Compound & Symmetry & Method & Theoretical minimum direct band gap [eV] \\
\hline
Ac1 Ag2 Cl6 K1 & P-1 & r2SCAN+rVV10 & 3.07 \\